DFT results

According to HSE06+D3, a nanosheet of tritin tetroxide in P2<sub>1</sub>/c (1 layer) has a computed smallest direct gap of 3.729 eV.
At the hybrid DFT (HSE06) level, cubic spinel cadmium indate shows a bulk modulus of 148 GPa.
At the hybrid DFT (HSE06) level, a Co<sub>5</sub>Ni<sub>2</sub>(001) slab in C2/m (10.8 Å film) shows a computed band gap of 0.0 eV.
At the DFT (r2SCAN) level, the Si<sub>Sn</sub> defect in SnPSe<sub>3</sub> in P2<sub>1</sub>/c (1 in 8) shows a substitution energy of 1.4 eV.
At the DFT-PBEsol level, SrSnO2 in Pmmn (remark: doubtful) shows a hole mass (harmonic mean over directions) of 1.610 m_e.
At the DFT-PBEsol level, the Al<sub>Sn</sub> defect (site 2 of 3) in CaNb<sub>6</sub>Sn<sub>6</sub> in P6/mmm (1 in 18) shows a substitution energy of 0.6 eV.
At the PET-MAD-S 1.6 (machine-learned potential) level, the neutral V<sub>F</sub> defect (4-fold site) in K<sub>2</sub>NaCdF<sub>6</sub> in I4/m (30-atom cell, from the pure elements) shows a formation energy of 0.9 eV.
According to DFT (r2SCAN), BaSeP<sub>2</sub>O<sub>8</sub> in C2/m has a lattice constant a of 8.050 Å, a lattice constant b of 5.252 Å, a lattice constant c of 7.892 Å, a density of 4.063 g/cm³, a mean distance to the nearest neighbour of 1.673 Å and a β of the conventional cell of 95.59 °.